{"formula": "CuAg₃", "sg": "P6̄m2, No. 187", "case": "substitutional Pt impurity at the Cu site, 1 in 9", "xc": "HSE06 hybrid DFT", "mean density of states in a window of roughly ±0.4 eV centred on EF [states/eV per atom]": 0.239}
{"formula": "ZrZnInAl", "sg": "Pmmm", "case": "neutral In vacancy, 32-atom cell", "xc": "r2SCAN meta-GGA", "mean density of states in a window of roughly ±0.4 eV centred on EF [states/eV per atom]": 0.283}
{"formula": "WMo₂TaS₈", "sg": "Imm2, No. 44", "xc": "rev-vdW-DF2", "mean density of states in a window of roughly ±0.4 eV centred on EF [states/eV per atom]": 0.263, "ΔE_mix vs. P6̄m2 TaMoS₄ and P6̄m2 MoWS₄ [meV atom⁻¹]": -0.156}
{"formula": "NiPt₄La", "sg": "P3̄1m, No. 162", "case": "neutral vacant La site (next to 6 Ni and 12 Pt), 36-atom cell", "xc": "DFT (PBEsol)", "mean density of states in a window of roughly ±0.4 eV centred on EF [states/eV per atom]": 0.827}
{"formula": "Ni₂Ti", "sg": "P6₃/mmc, No. 194", "xc": "DFT (PBEsol)", "mean density of states in a window of roughly ±0.4 eV centred on EF [states/eV per atom]": 1.355, "GH [GPa]": 72.38, "Hill-averaged Young's modulus [GPa]": 194.1, "elastic modulus C11 [GPa]": 337.4, "elastic modulus C12 [GPa]": 144.9, "elastic modulus C13 [GPa]": 128.0}
{"formula": "L12 Ru₃Nb", "sg": "Pm3̄m, No. 221", "xc": "r2SCAN+rVV10", "mean density of states in a window of roughly ±0.4 eV centred on EF [states/eV per atom]": 1.045}
{"formula": "SnAg₂Mg", "sg": "P4/mmm, No. 123", "case": "substitutional Pb impurity at the Sn site, 1 in 8", "xc": "TM", "mean density of states in a window of roughly ±0.4 eV centred on EF [states/eV per atom]": 0.300}
{"formula": "AgPt₈", "sg": "I4/mmm, No. 139", "case": "neutral B at an interstitial site, 27-atom cell", "xc": "HSE06 hybrid DFT", "mean density of states in a window of roughly ±0.4 eV centred on EF [states/eV per atom]": 0.792}
{"formula": "CaCo6As4", "sg": "P-6m2", "xc": "mBEEF", "mean density of states in a window of roughly ±0.4 eV centred on EF [states/eV per atom]": 0.654}
{"formula": "Ni₃CoRh₁₂", "sg": "P4/mmm, No. 123", "xc": "HSE06 hybrid DFT", "mean density of states in a window of roughly ±0.4 eV centred on EF [states/eV per atom]": 0.689, "degree of spin polarisation around EF [%]": -27.56, "highest spin magnetic moment among all atomic sites [Bohr magnetons]": 2.434}
{"formula": "TiTaNb", "sg": "P3m1", "xc": "HISS", "mean density of states in a window of roughly ±0.4 eV centred on EF [states/eV per atom]": 1.013}
{"formula": "Ni₈LaP₂", "sg": "C2/m, No. 12", "case": "neutral vacant Ni site (next to 9 Ni and 1 P), 33-atom cell", "xc": "HSE12s", "mean density of states in a window of roughly ±0.4 eV centred on EF [states/eV per atom]": 0.420}
{"formula": "InCuPd₆", "sg": "P4/mmm, No. 123", "case": "substitutional Pt impurity at the Pd site (next to 2 Cu, 2 In and 8 Pd), 1 in 24", "xc": "DFT (PBEsol)", "mean density of states in a window of roughly ±0.4 eV centred on EF [states/eV per atom]": 0.870}
{"formula": "Pd₃Mg₄", "sg": "R3̄, No. 148", "case": "neutral vacant Pd site, 28-atom cell", "xc": "DFT (PBEsol)", "remark": "doubtful", "mean density of states in a window of roughly ±0.4 eV centred on EF [states/eV per atom]": 0.389}
{"formula": "hexagonal close-packed Mg", "case": "neutral vacancy, 36-atom cell", "xc": "DFT-LDA", "mean density of states in a window of roughly ±0.4 eV centred on EF [states/eV per atom]": 0.357}
{"formula": "PdTi₆Sb₂", "sg": "P31m, No. 157", "xc": "r2SCAN-L", "mean density of states in a window of roughly ±0.4 eV centred on EF [states/eV per atom]": 0.917}